Simulation summary

PBEsol ΔSCF on r2SCAN+rVV10 geometries gives a surface Si atom (bonded to 4 Co and 2 Si, and to C of the adsorbate; 1.4 Å below the adsorbate-free surface's top heavy atom) beside reacted CF2 (split into CF (on Co and Si) and F (on Si)) on clean Si-Co-Si trilayer-terminated CoSi₂(111) (adsorbed at an areal density of 0.91/nm²) (remark: its lab check passed, but had no case like this; other products may be lower) a binding energy of the Si 2p3/2 photoemission line (zero at the Fermi level, calibrated using one measured line) of 99.69 eV and a Si 2p3/2 binding energy shift relative to the substrate peak of 0.12 eV.

ωB97M-V//ωB97X-D3(BJ) gives the gas-phase dissociation WOCl4(AsH3) → WOCl4 + AsH3 (remark: not checked against measurements) an energy required to break the bond at T = 0 K of 0.32 eV.

r2SCAN-D4//ωB97X-D3(BJ) predicts that the gas-phase dissociative electron attachment e⁻ + BEtCl2 → BCl2 + C2H5⁻ (remark: not checked against measurements) has a 0 K thermochemical threshold energy of 4.44 eV.

r2SCAN+rVV10 gives GaN (wurtzite), Lu content 16.7% of cation sites ((0001) film, -1% biaxial strain, one Ga₄₀Lu₈N₄₈ SQS) a unit-cell volume per cation site of 23.84 Å³, a unit-cell c/a ratio of 1.630, an average internal parameter u of 0.3777 and a mean in-plane stress (tensile positive) of -3.6 GPa.

r2SCAN gives a C substitutional on P in zinc-blende InP [No. 216] (charge -1, atom: P with 4 In at 2.55 to 2.61 Å, 4.1 Å from the defect) a P Bader charge q (ground state) of -0.84 e and a shift in the QTAIM atomic charge of P from its value in the defect-free crystal of -0.02 e.

PBEsol ΔSCF on r2SCAN+rVV10 geometries gives a surface Zn atom (bonded to 4 O; 1.8 Å below the surface's top heavy atom; one of 2 alike) of a-InGaZnO₄ (6.9 OH/nm²) (remark: its lab check passed, but had no case like this; one small patch, and a learned potential made the glass; the surface is metastable, as it has a lower form; its calibration, in a metal, may not carry over) a binding energy E_b of the zinc 2p3/2 level with respect to the vacuum level on a scale anchored to one measured peak of 1026.13 eV.

optB88-vdW//rev-vdW-DF2 predicts that the reaction Rh(acac)3* → Rh(CH3C(O)CHC(CH2)O)(acac)2* + H* on Rh(211) (acac: acetylacetonate) (remark: this method puts whole depositions too far uphill) has a ΔE_rxn (species adsorbed separately) of -1.65 eV.

r2SCAN gives a (310) twinning interface in monoclinic HfO₂ (remark: from thin grains and few k-points, so it can be tenths of an eV off; the two grains' band edges are offset, which narrows the gap; a lower structure may exist) a calculated band gap of 3.90 eV.

r2SCAN+rVV10 gives wurtzite AlN with Gd on 16.7% of the cation sites (stress-free, one quasi-random Al40Gd8N48 cell) a ρ of 4.521 g cm⁻³, an effective polar phonon frequency perpendicular to the c axis of 589 1/cm and an effective frequency of polar phonons polarized along c of 519 1/cm.

optB88-vdW//rev-vdW-DF2 predicts that MoO₂Cl₂* on Mo(111) (remark: the same calculation in rev-vdW-DF2 missed its lab check on binding energies; some starts fell apart, so it may be short-lived) has an adsorption Gibbs free energy ΔG_ads(T, p) at T = 200 °C and p = 10 Pa, harmonic approximation of -4.59 eV, an adsorption Gibbs free energy ΔG_ads(T, p) at T = 300 °C and p = 10 Pa, harmonic approximation of -4.30 eV and an adsorption Gibbs free energy ΔG_ads(T, p) at T = 400 °C and p = 10 Pa, harmonic approximation of -4.01 eV.

r2SCAN+rVV10 on rev-vdW-DF2 geometries gives an ordered monolayer of the silanetriol C10H7F17O3Si (O-H* + R-Si(OH)3 → O-Si(OH)2R* + H2O, R = 1H,1H,2H,2H-perfluorodecyl) on (101) face of α-cristobalite (SiO₂) bearing 4.9 single silanol groups per square nanometre (1-molecule cell, 2.45 molecules/nm²) (remark: not checked against measurements; the silanes aren't cross-linked) a per-molecule reaction energy ΔE_r (from the uncoated surface and gaseous reactant, ΔE_r < 0 favorable) of -1.50 eV.

r2SCAN predicts that an In atom (neighbours O at 2.12, 2.16, 2.17, 2.20, 2.21 and 2.23 Å; nearest metal Ga at 2.91 Å; 4.23 Å from the defect) at an O vacancy (charge +1; the missing O was bonded to 1 In and 2 Ga; nearest metals Ga at 1.8 Å, Ga at 2.0 Å, In at 2.3 Å, In at 3.3 Å and Ga at 3.5 Å) in amorphous indium gallium oxide with an atomic In:Ga ratio of 1:2 (remark: a learned potential made the glass; it may ionize in a larger cell; this form is never the stable one in HSE06) has an atomic s spin population ρ_s in the PAW sphere of 0.005 electrons, a p-electron spin moment of the atom within its PAW sphere of 0.001 electrons and a d spin density integrated over the atom's PAW sphere of 0.001 electrons.

HSE06-D3(BJ)//r2SCAN+rVV10 gives the reaction Sb(CH3)3(g) → Sb(CH3)2* + CH3* (dissociative adsorption) at two bonded surface atoms (bare Si and bare Si) on otherwise H-covered Si(110) (1.25 nm² cell) (remark: r2SCAN+rVV10 missed its lab check on barriers) a ΔE‡ (from the adsorbed state) of 1.83 eV, a transition-state energy relative to the separated reactants of 0.25 eV and a reverse activation energy of 3.10 eV.

B2GP-PLYP-D3(BJ)//ωB97X-D3(BJ) predicts that the ionizing collision of an electron with a free RuClBr₂ molecule producing RuClBr + Br⁺ + 2e (remark: not checked against measurements) has a 0 K thermochemical threshold energy of 13.72 eV.

LDA predicts that tetragonal (P42/nmc) Hf0.5Zr0.5O2 with Ta on 3.12% of the cation sites and N on 1.56% of the anion sites (stress-free, one quasi-random Zr16Hf15TaO63N cell) (remark: the same calculation in r2SCAN+rVV10 missed its lab check) has an energy relative to the polar orthorhombic Pca2_1 phase of 40.8 meV per formula unit.

r2SCAN gives glide on (111) with slip vector 1/6[112̄] in Ag [No. 225] a Burgers vector magnitude of the slip of 1.676 Å.